First-principles data

With HSE, we obtain for a neutral Ge interstitial in Ge5Si3 (Cm) (32-atom cell) a calculated E_gap (HOMO-LUMO) of 0.161 eV. Calculations on a neutral N vacancy (next to 2 B) in Al2B3N4P (Cm) (30-atom cell) with GGA-PBE yield a calculated E_gap (HOMO-LUMO) of 0.000 eV. Calculations on a neutral Ge vacancy (next to 3 Si and 1 Sn) in Sn4Ge3Si5 (Cm) (36-atom cell) with PBE0 (remark: doubtful: the step to a band edge, which was taken from another method's bands, may not hold here) yield a calculated E_gap (HOMO-LUMO) of 0.000 eV. Calculations on the neutral point defect V_Mo (next to 6 Se) in MoS2Se2W (P3m1) (36-atom host supercell) with PBE+D3(BJ) yield a calculated E_gap (HOMO-LUMO) of 0.000 eV.